Computed values

Ag2HgSiTe4 (I-42m) | DFT-HSE06 | calculated band gap: 0.64 eV